| formula | symmetry | case | theory | remark | surface energy [J/m²] |
|---|---|---|---|---|---|
| tetragonal CaLaSe2 | I4_1/amd | (001) surface, 14.8 Å film | r²SCAN+SOC | doubtful: it includes the strain energy of another functional's geometry | 0.51 |